1. ZrTiSe4Br4 (space group C2): MACE-MPA-0+D3(BJ) (machine-learned potential) lowest optical-branch frequency at the BZ center (negative for an imaginary mode) 56.99 1/cm
2. ZrSn2S5Se (space group P3m1): rVV10 lowest optical-branch frequency at the BZ center (negative for an imaginary mode) 23.12 1/cm
3. W2ZrS5Se (space group Cm, #8), under 3 GPa: rVV10 lowest optical-branch frequency at the BZ center (negative for an imaginary mode) 46.59 1/cm
4. molybdenum phosphide (space group P63/mmc, #194): HISS lowest optical-branch frequency at the BZ center (negative for an imaginary mode) 126.0 1/cm